DFT results

Cu in Fm-3m, No. 225, foreign Si atom on the (111) crystal face, unreconstructed, with the B step (close-packed, with a triangular microfacet), on the vicinal (332) surface with terraces 11.7 Å wide, one Si per 7.6 Å of step, with Si as an adatom on the terrace, in an hcp hollow by GGA-PBEsol (remark: converged only to about 0.04 eV) → work function minus that of the bare surface 0.02 eV